First-principles data

r2SCAN run on sulvanite-type copper vanadium selenide finished: average on-site force constant of Cu = 92 N/m, average on-site force constant of V = 295 N/m, average on-site force constant of Se = 155 N/m